DFT results

the gas-phase dissociative ionization e⁻ + n-C3F7 → CF3CF2CF⁺ (rearranged) + F + 2 e⁻ (parent molecule: heptafluoropropyl radical) was studied in r²SCAN-D4//ωB97X-D3(BJ) (remark: not checked against measurements), where its 0 K thermochemical limit for the reaction equals 13.56 eV.
Within B2GP-PLYP-D3(BJ)//ωB97X-D3(BJ), the gas-phase reaction e + MoO2 → MoO + O⁺ + 2e (remark: not checked against measurements) is found to have a 0 K thermochemical limit for the reaction of 20.30 eV.
dissociative electron capture by gaseous RuOBr3 to give RuBr3 + O⁻ was studied in r²SCAN-D4//ωB97X-D3(BJ) (remark: not checked against measurements), where its 0 K thermochemical limit for the reaction equals 3.09 eV.
H⁻ formation from gaseous AlH(NCO) by electron-induced ion-pair dissociation, leaving Al(NCO)⁺ was studied in r²SCAN-D4//ωB97X-D3(BJ) (remark: not checked against measurements), where its 0 K thermochemical limit for the reaction equals 9.98 eV.